DFT results

| Crystal | Space group | Case | Functional | Remark | Result |
|---|---|---|---|---|---|
| aminated m-HfO2(001) (3.8 μ-NH2 and 3.8 μ-OH per nm²) | - | reaction N-H* + SiMe3(NMe2) → N-SiMe3* + HNMe2 (SiMe3(NMe2) = (dimethylamino)trimethylsilane), 1.06 nm² supercell, gas pressure 10 Pa | transition-state theory on rev-vdW-DF2//r2SCAN+rVV10 | this method missed its lab check on sticking probabilities; a lower path may exist; the slab has a lower form | log10 of the site-normalized net reaction rate in s⁻¹ at 150 °C, with competing channels neglected -14.2; log10 of the site-normalized net reaction rate in s⁻¹ at 250 °C, with competing channels neglected -11.9; log10 of the site-normalized net reaction rate in s⁻¹ at 350 °C, with competing channels neglected -10.4; log10 of the site-normalized net reaction rate in s⁻¹ at 450 °C, with competing channels neglected -9.3 |
| amorphous InGaZnO_x (In/Ga/Zn molar ratio 1/4/1) | - | 21 non-hydroxyl O atoms (those within 4 Å of the defect) at an O vacancy holding two H (charge +2; as one H on metal and a hydroxyl; the missing O was bonded to 1 In and 2 Ga; nearest metals Ga at 1.6 Å, Ga at 2.0 Å, In at 2.6 Å, Ga at 3.2 Å and Ga at 3.3 Å) | r2SCAN meta-GGA | not checked against measurements; a learned potential made the glass; without the cell's charged background, about 0.2 eV higher per unit of positive charge | mean initial-state ΔE_B(O 1s) relative to the same atoms with no defect 0.09 eV |
| amorphous InGaZnO_x (In/Ga/Zn molar ratio 1/3/2) | - | O atom (of a hydroxyl; neighbours Zn at 1.91 Å (which has 5 O), In at 2.10 Å (5 O); H at 0.981 Å; 0.98 Å from the defect) at interstitial H (charge -1; as a hydroxyl; nearest metals Zn at 2.4 Å, In at 2.7 Å, Ga at 2.7 Å, Zn at 2.7 Å and In at 2.8 Å) | HSE06 on r2SCAN geometries | such values missed their lab check; a learned potential made the glass; metals trap two of the electrons, and in HSE06 such forms are almost never as stable as charge +1; includes a lasting rearrangement of the glass; the sign means little, as η is near 1 | ¹⁷O quadrupole coupling constant (C_Q) 5.89 MHz; EFG asymmetry parameter η 0.87 |
| symmetric (221)[1-10] tilt GB (Σ = 9) in CsCl-type NiAl decorated with O interstitials | - | with 1.35 solute atoms per square nanometre | r2SCAN meta-GGA | a lower structure may exist | minimum O-Al distance 1.80 Å; minimum O-Ni distance 2.05 Å; expansion normal to the boundary relative to the clean boundary 0.05 Å |
| gas-phase reaction Al(NMe2)2(OH) → Al(NMe2)(OH) + NMe2 | - | - | CCSD(T)//PBE0-D3(BJ) | not checked against measurements | bond dissociation enthalpy at 298 K 381.9 kJ/mol |
| Al7BN8 | Cm | W on the Al site (W_Al), alloy with ordered site occupancy, 4b crystallographic site with 4 adjacent nitrogen atoms, 1.90 Å away on average | HSE06 hybrid DFT | - | no-phonon line energy for hole trapping by the defect in charge state +1 2.64 eV; reorganisation energy λ for hole capture by a centre of charge +1 1.09 eV; mean phonon energy of the q → q + 1 hole-capture transition with q = +1 75 meV; lower bound on the Huang–Rhys factor S for hole capture in charge state +1 14.5; ΔE_b (classical, nonradiative hole capture, q = +1) 0.55 eV; emission maximum assuming radiative hole capture by a center of charge +1 1.55 eV |
| nickel disilicide (NiSi2) | - | B step edge (close-packed, triangular microfacet) on the (111) face, fluorite structure, unreconstructed, terrace ending in a whole Si-Ni-Si layer, one layer high, from the vicinal (331) surface with terraces 7.7 Å wide, third lowest-energy edge termination in PBEsol at midway chemical potentials, whose least coordinated atom is Si with 4 neighbours, with 1 more Si atom per period than the crystal and its terraces would have | DFT (PBEsol) | the same calculation in r2SCAN+rVV10 missed its lab check | step formation energy per period at chemical potentials midway between the elemental limits 982 meV; step energy per unit length at chemical potentials midway between the pure-element limits 257.5 meV/Å; E_step per period (Ni-rich, μ_Ni = μ of pure Ni) 1320 meV; E_step per period (Si-rich, μ_Si = μ of pure Si) 644 meV |
| In-Zn-O in the amorphous phase (In:Zn at. ratio 2:1) | - | O atom (bonded to 3 In and 2 Zn at 2.11 to 2.32 Å), sample 1, generated by quenching, no defect introduced | HSE06 on r2SCAN geometries | such values missed their lab check; a learned potential made the glass; the sign means little, as η is near 1 | ¹⁷O quadrupole coupling constant (C_Q) 2.12 MHz |